DFT results

tetragonal Sc2MnRuCo4C2 (I4/mmm, No. 139) was studied in r²SCAN, where its density equals 7.112 g/cm³, its mean distance to the nearest neighbour equals 2.102 Å, its lattice constant a equals 5.476 Å, its lattice constant c equals 7.874 Å and its mean distance from the Mn site to its 2 nearest neighbours equals 1.928 Å. Within PBEsol, tetragonal K5CuO2Te (P4/mmm, No. 123) is found to have a density of 2.739 g/cm³, a mean distance to the nearest neighbour of 2.482 Å, a lattice constant a of 5.345 Å, a lattice constant c of 8.886 Å and a mean distance from the K site to its 2 nearest neighbours of 2.681 Å. Within r²SCAN, rhombohedral SrCa3MgIn3 (R-3m, No. 166) (R-3m ordered phase, 25% dissimilar pairs) is found to have a density of 3.986 g/cm³, a mean distance to the nearest neighbour of 3.330 Å, a lattice constant a of 5.531 Å and a lattice constant c of 54.39 Å. AuNi2Sn3 (P63/mmc) was studied in r²SCAN, where its density equals 9.928 g/cm³, its mean distance to the nearest neighbour equals 2.572 Å, its lattice constant a equals 4.077 Å, its lattice constant c equals 15.58 Å and its mean distance from the Ni site to its 8 nearest neighbours equals 2.610 Å.